First-principles data

Crystal; Theory; log10 of the free hole concentration p in cm⁻³; Acceptor ionisation energy [eV]; log₁₀ of the charge carried by compensating defects in e per cm³; Supersaturation (μ − μ_sat) [eV]
4H-SiC crystal grown at 1700 °C (anion share 1) with Al incorporated at 10^20.28 cm⁻³; VASP (PBEsol with hybrid band edges); 17.64; 0.354; 18.52; 0.400